Calculations on BeGeBi2 in R3m with MACE-MPA-0 (machine-learned potential) (remark: without LO-TO splitting) yield a highest phonon wavenumber at q = 0 (without LO–TO splitting) of 344 1/cm.